compound & system & method & share of the mode's kinetic energy (on a C 1.63 Å from the defect's B) & share of the mode's kinetic energy (on a nearby C) & share of the mode's kinetic energy (on a C 1.65 Å from the defect's B) & share of the mode's kinetic energy (on a C 1.64 Å from the defect's B) & share of the mode's kinetic energy (on the defect's B) \\
\hline
4H-silicon carbide & defect pair of B substituting for Si and a C-site vacancy, 4H polytype, charge -1, C1 symmetry, local vibrational mode: the highest of 2, mostly of atoms other than the defect's B, in a phonon gap & r²SCAN & 0.31 & 0.13 & 0.10 & 0.06 & 0.03 \\